Compound & Space group & System & Functional & Shear modulus [GPa] & Young's modulus [GPa] & measured \\
\hline
Ag4SeO4Te & P2_13, cubic & - & DFT (r2SCAN) & 16 & 42 & - \\
Al5Se8 & F-43m, cubic & - & DFT (PBEsol) & 14 & 38 & - \\
G-phase Ni16Sc6Ge7 & - & - & DFT (r2SCAN) & 77 & 199 & - \\
MgAg5Zn4 & P4/mmm & - & DFT (r2SCAN) & 30 & 81 & - \\
Ti3GeO8 & C222, orthorhombic & - & r²SCAN+U+rVV10 & 69 & 186 & - \\
Sb2Te2S & R-3m, rhombohedral & - & r²SCAN+D4 & 18 & 45 & - \\
TbS & Fm-3m, cubic & - & DFT (r2SCAN) & 49 & 126 & - \\
AgBC4N4 & P-43m, cubic & - & DFT (r2SCAN) & 3 & 9 & - \\
ordered YTe0.5S0.5 & R3m, rhombohedral & - & r²SCAN+rVV10 & 51 & 126 & - \\
orthorhombic perovskite SnSrO3 & Pnma, orthorhombic & - & DFT (r2SCAN) & 86 & 218 & - \\
laffittite (HgAgAsS3) & - & - & r²SCAN+rVV10 & 17 & 44 & - \\
BZT (Ta2ZnBa3O9) & - & - & DFT (r2SCAN) & 74 & 190 & - \\
α-PtNa2O3 & C2/c, monoclinic & - & DFT (r2SCAN) & 61 & 154 & - \\
VMg4O5 & I4/m, tetragonal & - & r²SCAN+U & 129 & 309 & - \\
Ti5MgN6 & C2/m, monoclinic & - & DFT (r2SCAN) & 201 & 485 & - \\
Nb5Ti2 & C2/m, monoclinic & - & DFT (r2SCAN) & 31 & 87 & - \\
CuPd2V & I4/mmm, tetragonal & - & DFT (r2SCAN) & 79 & 205 & - \\
hexagonal Ta2N & P-31m, trigonal & - & DFT (r2SCAN) & 163 & 415 & Ta2N (P63/mmc): Young's modulus = 400 GPa (film, vacuum annealed at 600 C, on sapphire, nanoindentation) \\
rock-salt SrSe & Fm-3m & - & r²SCAN+rVV10 & 31 & 76 & - \\
GaSc3O6 & R-3, rhombohedral & without spin polarization & DFT (r2SCAN) & 85.7 & 223 & - \\
Sb2SeCl & R-3m & - & r²SCAN+rVV10 & 12 & 31 & - \\
InV3O8 & P1 & - & r²SCAN+U & 45 & 123 & - \\
ScSr2O3 & Immm, orthorhombic & - & DFT (r2SCAN) & 74 & 182 & - \\
ZnBaB2O5 & C2, monoclinic & - & DFT (r2SCAN) & 25 & 66 & - \\
Au3Mg2Sc & P-3m1, trigonal & - & DFT (r2SCAN) & 35 & 95 & - \\
4H-MnSrO3 & P6_3/mmc, hexagonal & - & r²SCAN+U & 82 & 205 & - \\
Pt6BaLi6 & Immm, orthorhombic & - & DFT (r2SCAN) & 38 & 99 & - \\
LiLa2TaO6 & P21/c & - & DFT (r2SCAN) & 57 & 145 & - \\
BiLaS3 & P2_1/m, monoclinic & - & r²SCAN+rVV10 & 27 & 70 & - \\
Sc7In3N2 & Cmmm & - & DFT (r2SCAN) & 68 & 165 & - \\
cristobalite-like BPO4 & - & - & DFT (r2SCAN) & 66 & 148 & - \\
Au2Ba & P6/mmm, hexagonal & - & DFT (r2SCAN) & 18 & 49 & - \\